compound	system	theory	remark	shift in the O K-edge absorption threshold with respect to the same atom without the defect [eV]	O K-edge XAS spectral centroid relative to that of the same atom in the absence of the defect [eV]
amorphous InGaZnO4 (cooled at 3 K/ps)	O atom (neighbours Ga at 1.82 Å (which has 4 O), Ga at 1.89 Å (4 O), In at 2.24 Å (6 O); 1.53 Å from the defect) at an O vacancy (charge +2; the missing O was bonded to 2 Ga and 1 Zn; nearest metals Ga at 1.9 Å, Ga at 2.0 Å, Zn at 2.7 Å, Zn at 2.8 Å and Zn at 3.2 Å)	r2SCAN with half a core hole	such values missed their lab check; a learned potential made the glass	1.28	0.44